formula & system & theory & remark & result \\
\hline
the Σ3 (110) twist grain boundary in bcc Ta & - & r2SCAN meta-GGA & - & largest interstitial void radius, measured to the nearest nucleus 1.93 Å \\
cubic diindium trioxide & Li_In, 6-fold O-coordinated In site, mean distance 2.19 Å, total magnetic moment 1 μB for q = +1 and 0 μB for q = 0 & r2SCAN meta-GGA & the same atoms are lower as another defect; from an extrapolated curve; such values missed their lab check & Franck–Condon shift dFC in charge state +1, from the geometry of charge state 0 0.81 eV; electron–phonon coupling strength (Huang–Rhys factor) in charge state +1, from the geometry of charge state 0 23 \\
the reaction Ir(Cp)* → Ir(cyclo[CCHCHCHCH])* + H* on Al/Ir-terminated IrAl(110) & - & rev-vdW-DF2 & this method missed its lab check & barrier height from the adsorbed reactant to the transition state 1.12 eV \\
bare (110)-oriented molybdenum surface & surface Mo atom (bonded to 10 Mo, and to 3 C of the adsorbate; 0.1 Å above the adsorbate-free surface's top heavy atom) beside intact adsorbed pyridine, at a coverage of 0.89/nm² & r2SCAN ΔSCF on r2SCAN+rVV10 geometries & its lab check passed, but had no case like this & Mo 3d5/2 core-level binding energy relative to EF (calibrated against one experimental peak) 227.77 eV; Mo 3d5/2 BE shift from the substrate signal -0.12 eV; initial-state contribution to the Mo 3d5/2 core-level shift relative to the substrate peak -0.04 eV; relaxation contribution to the Mo 3d5/2 chemical shift with respect to the substrate peak -0.08 eV \\
N on O's site in amorphous In-Ga-Zn oxide (In:Ga:Zn = 3:1:2) & at an O site originally bonded to Ga at 1.88 Å, Zn at 2.01 Å, In at 2.10 Å, In at 2.16 Å & DD-PBE0 & a learned potential made the glass; not checked against measurements, and a related check on crystals missed; a single hole may be bound too weakly; one site in one model; may include the glass's own relaxation & correlation energy U -1.42 eV \\
reaction cod* → cyclo[CH2CH2CHCHCH2CHCHCH]* + H* on Rh(111) & cod: 1,5-cyclooctadiene & harmonic transition-state theory on rev-vdW-DF2 & this method missed its lab check on barriers & log10 of the rate constant of the forward reaction in s⁻¹ at 200 °C 11.5; log10 of the rate constant of the forward reaction in s⁻¹ at 300 °C 11.7; log10 of the rate constant of the forward reaction in s⁻¹ at 400 °C 11.9; log10(k_rev/s⁻¹) at 300 °C, per site at unit coverages 5.2; log10 of the fraction of gas-phase collisions with the surface that lead to reaction at 300 °C 0.0 \\
gas-phase electron-impact dissociative ionization e + SiHCl2I → SiCl2I⁺ + H + 2e & - & B2GP-PLYP-D3(BJ)//ωB97X-D3(BJ) & not checked against measurements & thermochemical threshold Eth(0 K) 11.22 eV \\
amorphous InGaZnO4 of low density (5.53 g/cm³) & O atom (bonded to 1 In and 2 Ga; 2.66 Å from the defect) at an O vacancy (charge +2; the missing O was bonded to 2 Ga and 2 Zn; nearest metals Zn at 2.1 Å, Ga at 2.3 Å, Ga at 2.4 Å, Zn at 2.4 Å and Ga at 2.9 Å) & LAK on r2SCAN geometries & such values missed their lab check; a learned potential made the glass & ¹⁷O quadrupolar coupling constant C_Q 4.69 MHz \\